We ran r²SCAN with independent particles and HSE06's gap on La3AlTiS7 in P63 and found that its electronic permittivity by independent particles is 8.01, its limiting solar efficiency of a film 30 nm thick is 11.3 % and its absorption coefficient at 589 nm is 0.34 per μm.
We ran r²SCAN with independent particles and HSE06's gap on hexagonal La$_3$BeTiS$_7$ in P6$_3$, hexagonal and found that its electronic permittivity by independent particles is 7.08, its limiting solar efficiency of a film 30 nm thick is 12.1 % and its absorption coefficient at 589 nm is 2.40 per μm.
When monoclinic LiMg$_4$Au$_3$Al$_4$O$_{12}$ in C2/m, monoclinic is calculated with r²SCAN with independent particles and HSE06's gap, the electronic permittivity by independent particles is 4.98, the limiting solar efficiency of a film 500 nm thick is 4.1 % and the absorption coefficient at 589 nm is 0.00 per μm.
We ran r²SCAN+U with independent particles and r²SCAN+U's gap on TiV2O4 in Fd-3m and found that its electronic permittivity by independent particles is 7.11, its absorption coefficient at 589 nm is 20.22 per μm and its limiting solar efficiency of a film 30 nm thick is 17.8 %.
When orthorhombic SrCuO$_2$ is calculated with r²SCAN+U with independent particles and r²SCAN+U's gap, the electronic permittivity by independent particles is 5.24, the absorption coefficient at 589 nm is 33.75 per μm and the limiting solar efficiency of a film 50 nm thick is 17.9 %.
When LiGa2AlTe3 in P2/c is calculated with r²SCAN+rVV10 with independent particles and HSE06's gap, the electronic permittivity by independent particles is 8.56, the limiting solar efficiency of a film 500 nm thick is 18.9 % and the absorption coefficient at 589 nm is 10.16 per μm.